Crystal; Symmetry; Case; Method; Remark; Surface energy [J/m²]
NbV2Si(102) surface; P42/mmc; -; r2SCAN; -; 2.2
MgZnSi; Cmmm; (111) surface; r2SCAN; -; 0.4
Ba4NiP2(112) surface; I-42d; spin-paired calculation; r2SCAN; -; 0.5
SrNi2P2(103) surface; I4/mmm; spin-paired calculation; r2SCAN; -; 0.8
PtAu4(107) surface; I4/mmm; -; r2SCAN; -; 1.1
LiGa2Ge2(112) surface; I-42d; -; r2SCAN; -; 0.6
SnTe2(0001) surface; P-3m1; -; r²SCAN+rVV10; -; 0.2
Al3Sb4; R3m; (0001) surface; r²SCAN+rVV10; may be polar; 0.4
In4Ga3Al(301) surface; I4/mmm; -; r²SCAN+rVV10; -; 0.5
Cd3Sb2O8; C2/c; (100) surface; r2SCAN; -; 0.5
MgPdAs(211) surface; I4/mmm; -; r2SCAN; -; 0.4
ScCu2Si2(102) surface; I4/mmm; -; r2SCAN; -; 1.6
MgZr7O15(1-10) surface; P-1; -; r2SCAN; -; 1.2
Mn2Pd5Sn; Pbam; (041) surface; r2SCAN; -; 1.4
Ca2LaNdO4; Imma; (110) surface; r2SCAN; -; 0.8
cubic Laves phase TaCr2(211) surface; -; spin-paired calculation; r²SCAN+rVV10; -; 4.0